First-principles data

Within DFT-PBEsol, a manganese dopant on a nickel site (MnNi) in 1T-nickel ditelluride (space group P-3m1, No. 164) (site fraction 1/9) (remark: doubtful) is found to have a substitution energy of 0.5 eV.

Ba substituting for Rb in vacancy-ordered double perovskite Rb2SnBr6 (space group Fm-3m) (1 in 8) was studied in PET-MAD-S 1.6 (machine-learned potential), where its substitution energy equals -2.3 eV.